Calculated properties

CaIrGa3 (space group I4mm, tetragonal) by PBEsol => density of states within about 0.2 eV of the Fermi level 0.479 states/eV per atom, shear modulus (Hill average) 24.54 GPa, Young's modulus (Hill average) 66.81 GPa, elastic constant C11 104.1 GPa, elastic constant C12 48.10 GPa, elastic constant C13 78.41 GPa
Rh2PdAl3 (space group P4/mmm, tetragonal) by LAK => density of states within about 0.2 eV of the Fermi level 0.303 states/eV per atom
SrLaIr (space group P3m1, trigonal) by SOGGA => density of states within about 0.2 eV of the Fermi level 0.458 states/eV per atom, Drude plasma energy (mean over directions) 2.356 eV, Drude plasma energy (in the basal plane) 2.356 eV, resistivity times mean free path, ρλ (mean over directions) 37.21 10⁻¹⁶ Ω m², resistivity times mean free path, ρλ (in the basal plane) 38.16 10⁻¹⁶ Ω m², resistivity times mean free path, ρλ (along c) 35.44 10⁻¹⁶ Ω m²
TiW4 (space group R-3m, rhombohedral), lattice fixed to that of TiTa4 by r2SCAN+SOC => density of states within about 0.2 eV of the Fermi level 0.611 states/eV per atom
Ga3AlPBi3 (space group Pmm2, orthorhombic), lattice fixed to that of Ga3AlPSb3 by LDA => density of states within about 0.2 eV of the Fermi level 0.058 states/eV per atom
Heusler Zr2TiAl by r2SCAN => density of states within about 0.2 eV of the Fermi level 0.734 states/eV per atom, mean Fermi velocity 3.077 10⁵ m/s, spin polarisation near the Fermi level -32.05 %, largest spin moment on one atom 1.778 μB
MgScCu3Ag (space group R3m, rhombohedral) by PBEsol => density of states within about 0.2 eV of the Fermi level 0.554 states/eV per atom
L12 TaRh3 (space group Pm-3m, cubic), shear strain of +2.25% between the [110] and [001] directions by TM => density of states within about 0.2 eV of the Fermi level 0.506 states/eV per atom, mean Fermi velocity 5.336 10⁵ m/s, energy relative to the unstrained cell 4.881 meV/atom, shear stress 4.805 GPa
Hf3ZrCN3 (space group Pm-3m, cubic) by LDA => density of states within about 0.2 eV of the Fermi level 0.270 states/eV per atom, shear modulus (Hill average) 191.7 GPa, Young's modulus (Hill average) 472.4 GPa, elastic constant C11 638.1 GPa, elastic constant C12 121.9 GPa, elastic constant C44 156.8 GPa
CdPt5Sb (space group P4/mmm) by r2SCAN => density of states within about 0.2 eV of the Fermi level 0.390 states/eV per atom
Y3ZnIn2Al3 (space group P-62m, hexagonal) by r2SCAN => density of states within about 0.2 eV of the Fermi level 0.386 states/eV per atom
La2HfN (space group Immm, orthorhombic) by v2-sregTM => density of states within about 0.2 eV of the Fermi level 0.852 states/eV per atom, mean Fermi velocity 3.082 10⁵ m/s
ScCdNi4 (space group F-43m, cubic), under uniaxial strain of +1% in the [001] direction by r2SCAN => density of states within about 0.2 eV of the Fermi level 0.627 states/eV per atom, energy relative to the unstrained cell 0.691 meV/atom, uniaxial stress, positive in tension 1.669 GPa
SrRhNi (space group Imma, orthorhombic), lattice fixed to that of CaRhNi by r2SCAN+rVV10 => density of states within about 0.2 eV of the Fermi level 0.638 states/eV per atom
Hf3GeC (space group Cmcm, orthorhombic) by optB88-vdW => density of states within about 0.2 eV of the Fermi level 0.494 states/eV per atom
CrIr5 (space group P-62m) by HSE06 => density of states within about 0.2 eV of the Fermi level 0.534 states/eV per atom